Formula, Case, Theory, dav(Ni–N_ring) [Å], Mean bond length from Ni to the ligand's phenolic O [Å], Mean Ni–O(H2O) bond length [Å], Number of solute–H···OH₂ hydrogen bonds to the outer waters, H-bond count with outer waters (solute as acceptor)
[Ni(C9H6NO)(H2O)4]+ in aqueous media, "octahedral, triplet, ligand bound by 1 phenolic O and 1 ring N; ligand, in any protonation state: 8-hydroxyquinolinate", B3LYP-D4/C-PCM with 12 explicit outer waters, 2.063, 2.075, 2.119, 8, 4